Simulation summary

| crystal | case | theory | remark | result |
|---|---|---|---|---|
| CHCHC on CN-precovered Rh(111) (2.0 CN/nm²) | 1.01 nm² surface supercell | rev-vdW-DF2 | - | q_ads (Bader) -0.42 e; ΔΦ_ads -0.43 eV; top harmonic vibrational frequency of the adsorbed species 3026 cm-1 |
| SiH3SiH2SiH2 on Si-terminated tetragonal MoSi2(112) | - | rev-vdW-DF2 | - | q_ads (Bader) 0.00 e; work function change upon adsorption at one adsorbate per 1.24 nm² 0.04 eV; top harmonic vibrational frequency of the adsorbed species 2139 cm-1 |
| ScI adsorbate on the Al3Sc(111) slab with mixed Al–Sc termination and a pre-existing Al adlayer of 13.8 atoms/nm² | 1.16 nm² surface supercell | rev-vdW-DF2 | - | q_ads (Bader) 0.58 e; ΔΦ_ads -0.19 eV; top harmonic vibrational frequency of the adsorbed species 252 cm-1 |
| CCHCHC on the Al/Ir-terminated (110) surface of IrAl | - | rev-vdW-DF2 | - | q_ads (Bader) -1.41 e; work function change upon adsorption at one adsorbate per 1.02 nm² -0.44 eV; top harmonic vibrational frequency of the adsorbed species 3048 cm-1 |
| Ta(NH)Cl4/ε-TaN(10-11) (N-terminated surface) | - | rev-vdW-DF2 | a bond is so stretched that an adsorbate may be little more than its pieces; some starts fell apart, so it may be short-lived | q_ads (Bader) -1.36 e; work function change upon adsorption at one adsorbate per 1.12 nm² 0.78 eV; top harmonic vibrational frequency of the adsorbed species 3338 cm-1 |
| CoCp(CO)2 adsorbed on Si(100)-(2×1), with one F on each dimer atom | molecular adsorption, coverage 0.85 nm⁻² | r²SCAN+rVV10 | at best metastable, as a reacted form is lower in r2SCAN+rVV10 | adsorbate net charge from Bader analysis 0.02 e; adsorbate-induced shift of the vacuum level -0.87 eV |
| ZnEt2 adsorbed on amorphous HfO2 with 6.7 OH per nm² | coverage 0.84 per nm², intact | r²SCAN+rVV10 | one small patch, and a learned potential made the glass | adsorbate net charge from Bader analysis -0.04 e; adsorbate-induced shift of the vacuum level 0.34 eV |
| SiMe2(NMe2)2 adsorbed on bare W(110) | molecular adsorption, coverage 0.88 nm⁻² | r²SCAN+rVV10 | at best metastable, as a reacted form is lower in r2SCAN+rVV10 | adsorbate net charge from Bader analysis -0.10 e; change in work function on adsorption (ΔΦ) -1.89 eV |